Simulation summary

At the hybrid DFT (HSE06) level, the (110) facet of Ta₄GaB (P4/mcc) (8.5 Å film) (remark: doubtful) shows a DOS within ~0.2 eV of EF of 0.618 states/eV per atom. At the r2SCAN+D3(BJ) level, TaPt (P4/nmm) shows a DOS within ~0.2 eV of EF of 0.427 states/eV per atom and a mean magnitude of the group velocity on the Fermi surface of 5.638 10⁵ m/s. According to N12, the (001) facet of Hf₂TaNbGe₂ (Immm) (22.0 Å film) has a DOS within ~0.2 eV of EF of 0.617 states/eV per atom. According to HSEsol, the (100) facet of Y₄N₃ (I4/mmm) (12.2 Å film) has a DOS within ~0.2 eV of EF of 0.254 states/eV per atom. According to OFR2, the (001) facet of Mg₄ZnIn₅ (P-1) (13.5 Å film) (remark: doubtful) has a DOS within ~0.2 eV of EF of 0.411 states/eV per atom. According to HISS, the (010) facet of CoCu₂Al₄ (Cm) (6.9 Å film) has a DOS within ~0.2 eV of EF of 0.268 states/eV per atom. At the DFT (r2SCAN) level, a thin film exposing the (110) face of CaMgY₂ (about 8 Å thick (on the ordered crystal's own axes)) shows a DOS within ~0.2 eV of EF of 1.267 states/eV per atom. At the SCAN+rVV10 level, BaAg₂Bi₂ (P2₁/m) shows a DOS within ~0.2 eV of EF of 0.355 states/eV per atom. At the DFT (r2SCAN) level, the (100) facet of MgZr₂Sn (I4/mmm) (6.5 Å film) shows a DOS within ~0.2 eV of EF of 0.834 states/eV per atom. According to hybrid DFT (HSE06), the (101) facet of Y₅Au₄Al (P4/mmm) (13.9 Å film) has a DOS within ~0.2 eV of EF of 0.563 states/eV per atom. According to hybrid DFT (HSE06), the (100) facet of CoNbGe₂ (P4/nmm) (5.5 Å film) has a DOS within ~0.2 eV of EF of 0.390 states/eV per atom. According to BLYP, Hf₂VPt (P4/mmm) has a DOS within ~0.2 eV of EF of 0.992 states/eV per atom and a mean magnitude of the group velocity on the Fermi surface of 3.644 10⁵ m/s. At the DFT (PBEsol) level, a thin film exposing the (100) face of BaAu₂InSn (about 9 Å thick) (remark: doubtful) shows a DOS within ~0.2 eV of EF of 0.477 states/eV per atom. At the r2SCAN+rVV10 level, the (001) facet of La₂PtPd₂ (Immm) (8.0 Å film) shows a DOS within ~0.2 eV of EF of 0.720 states/eV per atom. At the DFT (r2SCAN) level, the (010) surface of NiIn2 (Fddd) (7.0 Å film) shows a DOS within ~0.2 eV of EF of 0.536 states/eV per atom. At the DFT (r2SCAN) level, the (11-20) facet of Ag₄Cu₃Al (R3m) (5.6 Å film) (remark: doubtful: the k-mesh, or the interpolation on it, may be too coarse) shows a DOS within ~0.2 eV of EF of 0.287 states/eV per atom. According to DFT (LDA), the (010) facet of La₆GeTe₃S₂ (C2/m) (6.4 Å film) has a DOS within ~0.2 eV of EF of 0.506 states/eV per atom. At the DFT (PBEsol) level, the (11-20) facet of HfTaNb (P3m1) (4.7 Å film) shows a DOS within ~0.2 eV of EF of 1.376 states/eV per atom. According to HSEsol, the (001) facet of Hf₂Sb (I4/mmm) (4.7 Å film) has a DOS within ~0.2 eV of EF of 0.796 states/eV per atom. According to r2SCAN+rVV10, the (110) facet of TaNbMoMn (P4mm) (6.6 Å film) (remark: doubtful: the cells may be in different spin or electronic states, so their differences needn't come from the stated change) has a DOS within ~0.2 eV of EF of 0.799 states/eV per atom. At the DFT (r2SCAN) level, the (100) facet of ZrTiSi (P4/nmm) (9.4 Å film) shows a DOS within ~0.2 eV of EF of 1.086 states/eV per atom. At the DFT (LDA) level, the (110) surface of FeNi5 (P4/mmm) (3.5 Å film) shows a DOS within ~0.2 eV of EF of 1.456 states/eV per atom, a spin polarization near the Fermi level of -74.16 % and a largest local magnetic moment (spin contribution) of 3.016 μB. According to hybrid DFT (HSE06), the (11-20) facet of SrCa₃Cu₄ (P3m1) (10.4 Å film) (remark: doubtful) has a DOS within ~0.2 eV of EF of 0.427 states/eV per atom. According to DFT (PBEsol), the (101) facet of Mg₅Pt₃ (I4/mcm) (9.4 Å film) (remark: doubtful) has a DOS within ~0.2 eV of EF of 0.412 states/eV per atom. At the hybrid DFT (HSE06) level, the (0001) facet of La₂Pd₆Al (R-3m) (11.6 Å film) shows a DOS within ~0.2 eV of EF of 0.257 states/eV per atom. At the TM level, the (001) surface of VW2 (I4/mmm) (9.2 Å film) shows a DOS within ~0.2 eV of EF of 1.498 states/eV per atom. According to DFT (PBEsol), the (001) facet of PtNi₂ (Cmcm) (9.2 Å film) has a DOS within ~0.2 eV of EF of 1.651 states/eV per atom, a spin polarization near the Fermi level of -61.14 % and a largest local magnetic moment (spin contribution) of 0.781 μB. At the DFT (LDA) level, a thin film exposing the (010) face of RuSnSe (about 9 Å thick (on the ordered crystal's own axes), with S for the outermost Se) shows a DOS within ~0.2 eV of EF of 0.604 states/eV per atom. According to r2SCAN+rVV10, the (110) surface of SnCoGe (F-43m) (6.2 Å film) (remark: doubtful: the k-mesh, or the interpolation on it, may be too coarse) has a DOS within ~0.2 eV of EF of 0.691 states/eV per atom. At the DFT (r2SCAN) level, MgScZr (P4/nmm) shows a DOS within ~0.2 eV of EF of 0.802 states/eV per atom. At the DFT (LDA) level, the (11-20) facet of NiCuAl₃ (R3m) (8.3 Å film) shows a DOS within ~0.2 eV of EF of 0.478 states/eV per atom. At the TASK level, the (110) facet of TaCoCuAl (P4mm) (9.9 Å film) shows a DOS within ~0.2 eV of EF of 0.528 states/eV per atom.